{"formula": "β-trisilicon tetranitride", "case": "nitrogen-site sulfur, 2c (on the threefold axis) N site, charge -1, no free-carrier scattering, 1e20 defects/cm³, averaged over directions", "xc": "r2SCAN + T-matrix and Boltzmann transport", "remark": "this method missed its lab check on dopants that give free carriers; the defect's scattering is probably a little low; this method makes the pure crystal's conductivity far too high", "added thermal resistivity at 300 K [m K/kW]": 4.8}